Calculated properties

HSE06 gives SrV2O6 [Pbcn] a formation energy of -2.63 eV/atom. r²SCAN predicts that half-Heusler RhZrSb has a relative energy of the PbFCl-type form of 267 meV per atom. r²SCAN predicts that a (102)-oriented surface of Fe5SiB2 [I4/mcm] has a work function of 4.67 eV. r²SCAN gives the (010) surface of SrPdIn3 [Pnma] a surface energy of 0.76 J/m2. derived from r2SCAN and from the RPA on formation and cohesion (on r2SCAN's orbitals) gives InTi3C2 MAX phase an excess of the RPA's formation energy over the functional's of 0.067 eV per atom. the RPA on formation and cohesion (on r2SCAN's orbitals) gives Mg4TeS3 [Pm-3m] a cohesive energy by the RPA of 3.44 eV per atom and a formation energy by the RPA of -1.45 eV per atom. PBEsol+DMFT at 600 K gives Ga-1212 (GaCu2YSr2O7) a magnetic ions' share of the states at the poorer edge of the gap by DMFT, taken as 0 if there is no gap or a wide band sets it of 67 %. r²SCAN gives MgAl2GeN4 [I-42m] a calculated band gap of 3.94 eV. r2SCAN+rVV10 predicts that InHg2AgSe4 [Cm] has a volume of 28.1 Å³/atom. r2SCAN+U predicts that MgV6O5F19 [P1] has a bulk modulus of 23 GPa. r²SCAN gives SnCd2SiP4 [I-4] a formation energy of -0.23 eV/atom. a test of r2SCAN's magnetic order (no splitting calculated) predicts that orthorhombic perovskite gadolinium orthogallate (remark: not an altermagnet) has a mean altermagnetic splitting in HSE06 of 0.000 eV.